First-principles data

Formula  Space group  System  Functional  Remark  Theoretical electronic band gap [eV]
Ca₂FeN₂ (001) surface  C2/m, No. 12  film thickness 11.2 Å  HSE06  not the ground state; doubtful  1.1